Simulation summary

crystal & symmetry & functional & ionization potential [eV] \\
\hline
(1 1 0)-oriented Na$_2$PdSe$_2$ surface & Immm & r²SCAN+rVV10 & 4.50 \\
(01$\bar{1}$3)-oriented Ca$_4$Mg$_2$Sb$_2$S$_3$ surface & P$\bar{3}$m1 & r²SCAN+rVV10 & 3.56 \\